DFT results

cadmium diphosphide (CdP2) (Pa-3, cubic) by PBE -> formation energy 0.2 eV per atom
diplatinum silicide (Pt2Si) (Pnnm, orthorhombic) by AM05 (remark: doubtful: it includes the strain energy of another functional's geometry) -> formation energy -0.5 eV per atom [experimental value: Pt2Si (I4/mmm): formation enthalpy = -213 kJ/mol (298 K)]
NaNiVO4 (Cmcm, orthorhombic) by PBEsol -> formation energy -1.8 eV per atom
ZrGeN2 (P4/mmm, tetragonal) by PBE (remark: doubtful: it includes the strain energy of another functional's geometry) -> formation energy -0.5 eV per atom
Mn3ZnTe4 (P-43m) by PBEsol -> formation energy 0.0 eV per atom
Rb4AgFeF8 (C2/m, monoclinic) by PBEsol (remark: not the ground state) -> formation energy -2.3 eV per atom
HfNb2Fe2Al6 (Pmmn, orthorhombic) by PBE -> formation energy -0.3 eV per atom
Cs2AgScCl6 (P4/mmm, tetragonal) by PBE -> formation energy -1.9 eV per atom